{"formula": "orthorhombic Ti₆SnPb", "sg": "Amm2, no. 38", "xc": "PBEsol", "energy of formation [eV per atom]": -0.2}
{"formula": "rhombohedral MgBiO₃", "sg": "R3̄, no. 148", "xc": "SevenNet-0 (machine-learned potential)", "energy of formation [eV per atom]": -1.6}
{"formula": "orthorhombic Y₂Co₃RuP₄", "sg": "C222, no. 21", "xc": "PET-OMat-S (machine-learned potential)", "energy of formation [eV per atom]": -1.0}
{"formula": "tetragonal NaKS", "sg": "P4/nmm, no. 129", "xc": "PBEsol", "energy of formation [eV per atom]": -0.9}